* SrCa3O4 (Pm-3m): DFT-r2SCAN GH 74.60 GPa, VRH Young's modulus 182.4 GPa, elastic stiffness coefficient c11 218.6 GPa, elastic stiffness coefficient c12 55.26 GPa, elastic stiffness coefficient c44 70.22 GPa
* cubic TiCo4Pt (F-43m, no. 216): MACE-MPA-0 (machine-learned potential) GH 81.22 GPa, VRH Young's modulus 215.2 GPa, elastic stiffness coefficient c11 302.4 GPa, elastic stiffness coefficient c12 156.2 GPa, elastic stiffness coefficient c44 87.16 GPa, Poisson's ratio (Hill) 0.325
* USi3 (Pm-3m), +1.5% biaxial strain in the (001) plane, other dimensions held: OFR2 density of states N(E) averaged over approximately EF ± 0.2 eV 0.771 states/eV per atom, average Fermi velocity 4.132 10⁵ m/s, ΔE vs. the undeformed cell 6.639 meV/atom, mean biaxial stress (tension positive) 4.553 GPa
* NbFeIr2 (P4/mmm): DFT-PBEsol polycrystalline longitudinal elastic wave velocity vl 5.707 km/s, shear sound speed (polycrystalline) 3.296 km/s, Debye temperature derived from elastic moduli 453.9 K
* monoclinic Zn4SnTe4Se (Cm, no. 8): DFT-HSE06 calculated direct gap Eg,dir 1.931 eV
* trigonal Sb4SeS (P-3m1, no. 164), on the lattice of Bi4SeS: DFT (LDA) density of states N(E) averaged over approximately EF ± 0.4 eV 0.532 states/eV per atom
* trigonal Al4W2Mo3 (P-3m1, no. 164): SOGGA density of states N(E) averaged over approximately EF ± 0.2 eV 0.890 states/eV per atom
* monoclinic Ag4Al3GaTe8 (Cm, no. 8), -4.5% uniaxial strain along [001]: DFT-r2SCAN longest Ag–neighbour distance in the first coordination sphere 2.829 Å, average lateral strain 1.496 %
* rhombohedral Co5In2Ni (R3m, no. 160): PBEsol+DMFT maximum long-time d-shell magnetic moment in the paramagnetic phase 1.189 μ_B, largest unscreened (instantaneous) d-shell local moment 1.745 μ_B, quasiparticle mass enhancement factor m*/mb 2.645
* orthorhombic Mn2Fe3Pt2Ni (Pmm2, no. 25): DFT-HSE06 (remark: not the ground state; doubtful: it relaxed to a cell whose proportions differ from the given one's by over 8%) magnetic moment 2.48 μ_B/atom
* tetragonal Sb2S2Te (I4/mmm, no. 139): SCAN+rVV10 E_f -0.02 eV/atom
* Nb5Fe (C2/m): SevenNet-l3i5 (machine-learned potential) average volume per atom 17.3 Å³ per atom